Q: What does transition-state theory on ωB97M-V//r2SCAN+rVV10 give for the reaction O-H* + MoOF4 → O-MoOF3* + HF on hydroxylated m-ZrO₂(-111) slab carrying 4.5 bridging OH per nm² (1.33 nm² supercell, gas pressure 10 Pa) (remark: not checked against measurements; other bonds change too)?
A: The Ea,des of the gaseous product at 250 °C (Arrhenius) is 0.80 eV and the lg(k_des/s⁻¹) for gaseous product desorption, T = 250 °C is 8.1.

Task: estimate the rev-vdW-DF2 result for S in place of one Al atom 4.0 Å below the Al-terminated Al3Ta(110) surface.
Answer: h_S above the clean-surface top atomic plane -3.97 Å, shift of S from its lattice site 0.00 Å, closest sulfur–tantalum contact distance 2.48 Å, closest sulfur–aluminum contact distance 2.91 Å, S Bader charge -1.28 e and maximum atomic displacement d_max in the host 0.23 Å

Q: What does r2SCAN+rVV10//rev-vdW-DF2 give for the CH₃N(CH₃)CH₂CN(CH₃)CH₃* + O* → CH₃N(CH₂)CH₂CN(CH₃)CH₃* + OH* step on the (111) surface of Ni (remark: the same calculation in rev-vdW-DF2 missed its lab check; close to its periodic image, so may depend on the cell's size)?
A: The activation energy relative to the separately adsorbed reactants is 1.20 eV.

Q: What does transition-state theory on optB88-vdW//r2SCAN+rVV10 give for the reaction [C2H3O2]* + HfCl4 → Cl* + [C2H3O2]HfCl3* at a full inhibitor layer of acetic acid (bound by AcOH → C2H3O2* + ½ H2; 7.4 per nm²), less one molecule per cell, on pristine W(110) (1.48 nm² supercell, gas pressure 10 Pa) (remark: not checked against measurements; the product can fall back, so it assumes a further step that takes 1 s; with estimated vibrations)?
A: The log10 of the net rate per site in s⁻¹ at 150 °C, for this reaction in the absence of competing ones is -21.1, the log10 of the net rate per site in s⁻¹ at 250 °C, for this reaction in the absence of competing ones is -19.8 and the log10 of the net rate per site in s⁻¹ at 350 °C, for this reaction in the absence of competing ones is -18.8.

Q: What does HSE06 (partly with r2SCAN force constants) + T-matrix and Boltzmann transport give for a Ca_Ga center in zinc-blende GaAs (F-43m) (q = -1, defect density 1×10²⁰ cm⁻³, without phonon-carrier scattering) (remark: the same calculation in r2SCAN missed its lab check on dopants that give free carriers; the defect's scattering is probably a little low; from a small supercell, whose images affect the defect strongly)?
A: The κL at 200 K is 29.9 W/(m·K), the κL at 400 K is 17.7 W/(m·K) and the κL at 600 K is 12.6 W/(m·K).

Q: What does r2SCAN+rVV10 give for the reaction OH* + EtSH → SEt* + H2O (surface group's replacement) on OH-covered wurtzite ZnO(0001) with 5.6 bridging OH groups per nm² (A = 1.08 nm² per surface cell) (remark: the polar slab has an unscreened field; the product isn't quite the equation's)?
A: The ZPE correction to the reaction energy, separated reactants → separated products is 0.02 eV.

Q: What does r2SCAN give for an O vacancy near the interface of amorphous Al2O3 on amorphous In3GaZn2O8 (0.1 Å into the amorphous In3GaZn2O8 from interface 1, at a site bonded to 1 Al + 1 Ga + 1 In, Fermi level at the VBM of amorphous In3GaZn2O8, against O2 molecules) (remark: one site in one model; a lower structure may be missing; not checked against measurements)?
A: The formation energy of the +2 charge state is -0.02 eV.

Q: What does RPA+rSE@PBEsol//r2SCAN+rVV10 give for AlMe2Cl adsorbed on dried amorphous SiO2, with strained, exposed Si and 1.4 free OH per nm² (coverage 0.69 per nm², intact) (remark: not checked against measurements; one small patch, and a learned potential made the glass; counts from the monomer, though the vapour can be largely dimers; the surface is metastable, as it has a lower form; at best metastable, as a reacted form is lower in r2SCAN+rVV10)?
A: The E_ads (negative for stable adsorption) is -1.71 eV.

Task: estimate the RPBE result for Sb cluster with 2 atoms on Ti(0001) (prior to any reaction with the substrate) (remark: the same calculation in r2SCAN+rVV10 missed its lab check; the slab's magnetism may be an artefact).
Answer: energy of the heaped or upright form less the flat-lying form 3.23 eV

Task: estimate the r2SCAN (VASP) result for Y substituting for Al at an intrinsic stacking fault (ISF) on (111) in AlP (F-43m) (in the q = 0 charge state).
Answer: relaxation volume at a bulk-like site far from the fault plane 18.0 Å^3

Task: estimate the PBE0-D3(BJ)/SMD//B3LYP-D4 with no outer waters and a literature proton hydration energy result for the aqueous equilibrium [Ge(HO2)(OH)4]⁻ + H2O ⇌ [Ge(HO2)(OH)5]²⁻ + H⁺ (ligand, in any protonation state: peroxide) (remark: the same calculation in ωB97M-V/SMD missed its lab check; the method's mean absolute error on like measurements is 4.1 log units).
Answer: negative base-10 logarithm of the acid dissociation constant at 25 °C 20.4

Task: estimate the PBE0-D3(BJ)/SMD//B3LYP-D4 with 12 explicit outer waters result for the aqueous half-reaction [WO2(OH)2(H2O)2] + e⁻ ⇌ [WO(OH)4(H2O)]⁻ (remark: the method's mean absolute error on like measurements is 0.19 V).
Answer: standard electrode potential relative to the standard hydrogen electrode (SHE) -0.76 V